Simulation summary

r2SCAN+rVV10 run on anatase TiO2 with 2 In for Ti and 1 W for Ti in 16 formula units, lowest arrangement found, stress-free, space group C2 (remark: not checked against measurements) finished: min(a, b, c) = 3.808 Å, second-largest lattice parameter = 3.808 Å, largest unit cell length = 9.765 Å, V per formula unit = 35.40 Å^3, largest deviation of an atom from its ideal position = 0.17 Å
r2SCAN with a full core hole run on amorphous indium-zinc oxide (2:1 In:Zn), O atom (neighbours Zn at 1.93 Å (which has 4 O), Zn at 2.02 Å (4 O), Zn at 2.06 Å (4 O), In at 2.14 Å (5 O)), quenched sample no. 8, free of defects, convolved with a 1 eV broadening function, energies calibrated on the observed peak of ZnO (remark: such values missed their lab check; a learned potential made the glass) finished: photon energy at which the O K-edge absorption cross section first reaches 0.25 Mb = 532.17 eV, O K-edge XAS centroid (528–548 eV) = 538.40 eV, location of the 1st of 2 maxima in the O K-edge absorption cross-section = 534.3 eV, O K-edge photoabsorption peak location (no. 2 of 2) = 545.9 eV